AuAl [P2$_{1}$/m] by DFT-r2SCAN → N_5d(E$_{F}$) of Au in states/(eV·Au atom) 0.050, N_3p(E$_{F}$) of Al in states/(eV·Al atom) 0.22